## cubic Cu3N, holes
HSE06 + SOC results
maximum S²σ/τ at room temperature: 12 ×10¹⁰ W/(m K² s)
maximum S²σ/τ at 600 K: 33 ×10¹⁰ W/(m K² s)
maximum S²σ/τ at 900 K: 59 ×10¹⁰ W/(m K² s)

## Li2(BH4)(NH2) (space group R-3)
DFT-r2SCAN results
Δa/a_0 in percent at a ΔV/V_0 of 1%: 0.16
per cent change in c-axis length for a unit-cell volume change of 1 per cent: 0.67